At the rVV10 level, orthorhombic Ba2Ag2Al (space group Immm, #71) shows a density of states within about 0.2 eV of the Fermi level of 0.715 states/eV per atom.

According to SevenNet-0 (machine-learned potential), Y3Zn2Ga (space group P4/mmm) (remark: without LO-TO splitting) has a highest zone-center phonon of 121 cm-1.

At the PET-MAD-S 1.6 (machine-learned potential) level, ZrSc2Pt3Pd3In3 (space group Imm2) (-1% biaxial strain in the (100) plane) shows a volume of 17.4 Å³/atom.

According to DFT (r2SCAN), monoclinic InGaAl4P2As4 (space group Cm, #8) ((100) plane strained biaxially by +3%) has a static dielectric constant of 11.6.